Calculated properties

transition-state theory on rev-vdW-DF2//r2SCAN+rVV10 run on amorphous SiO2 with 4.1 OH per nm², etch step (*O)2SiF2 + PF3(g) → (*O)SiF3 + *OPF2 (PF3 breaking the Si-O back bond; once the site has reacted with 1 HF), at the Si that starts bonded to F at 1.57, F at 1.58, O at 1.60 and O at 1.61 Å, whose 1.61 Å bond breaks, 1.45 nm² cell (remark: r2SCAN+rVV10 missed its lab check on barriers; one patch of a glass that a learned potential made; one site of one small amorphous model; the surface is metastable, as it has a lower form) finished: decadic logarithm of the barrier-crossing frequency per vacant site in s⁻¹ from the gas at 1 Torr and 25 °C = -23.2, decadic logarithm of the barrier-crossing frequency per vacant site in s⁻¹ from the gas at 1 Torr and 250 °C = -13.0, decadic logarithm of the barrier-crossing frequency per vacant site in s⁻¹ from the gas at 1 Torr and 600 °C = -7.3, log₁₀ of the surface reaction rate constant k (s⁻¹) from the adsorbed state at 25 °C = -20.5, log₁₀ of the surface reaction rate constant k (s⁻¹) from the adsorbed state at 250 °C = -6.9, log₁₀ of the surface reaction rate constant k (s⁻¹) from the adsorbed state at 600 °C = 0.3
transition-state theory on HSE06-D3(BJ)//r2SCAN+rVV10 with a ωB97M-V cluster correction run on Si(111), with one H on each top Si atom, etch step (*Si)SiF3 + HCl(g) → *SiH + SiClF3(g) (HCl breaking the last Si-Si back bond), 1.15 nm² cell (remark: r2SCAN+rVV10 missed its lab check on barriers) finished: decadic logarithm of the barrier-crossing frequency per vacant site in s⁻¹ from the gas at 1 Torr and 25 °C = -26.6, decadic logarithm of the barrier-crossing frequency per vacant site in s⁻¹ from the gas at 1 Torr and 250 °C = -14.2, decadic logarithm of the barrier-crossing frequency per vacant site in s⁻¹ from the gas at 1 Torr and 600 °C = -7.4, log₁₀ of the surface reaction rate constant k (s⁻¹) from the adsorbed state at 25 °C = -20.4, log₁₀ of the surface reaction rate constant k (s⁻¹) from the adsorbed state at 250 °C = -6.9